crystal & space group & theory & energy of hydrolysis to HCl [eV per H₂O] \\
\hline
Cs2NaGdCl6 & Fm-3m & r2SCAN+rVV10 & 0.32 \\